Computed values

H-covered Ge(001)-2×1, reaction Si (second layer) + Ge (top layer) → Si (top layer) + Ge (second layer) (direct exchange between the top two layers; the two bonded atoms swap places directly, with no adatom or vacancy to help), 2.56 nm² cell by HSE06-D3(BJ)//r2SCAN+rVV10 with a ωB97M-V cluster correction (remark: not checked against measurements) => reaction energy -0.15 eV
reaction Al(Me-amd)* → Al* + Me-amd* on Al-terminated θ-CuAl2(001) precovered with 8.2 N per nm², 1.46 nm² cell, Me-amd: N,N'-dimethylacetamidinate by harmonic transition-state theory on RPBE//rev-vdW-DF2 (remark: the surface itself rearranges; the layer rearranges into a higher form than its reference, and a lower one may exist; an adsorbed atom has sunk below the surface; the saddle has no imaginary mode on a rigid slab; the search may have missed a lower arrangement of the layer; may include a further rebuilding of the surface; the barrier may be too low, as DFT didn't follow the whole path; DFT didn't follow the whole path) => log10 of the backward rate constant in s⁻¹ (300 °C, per site at unit coverages) 1.4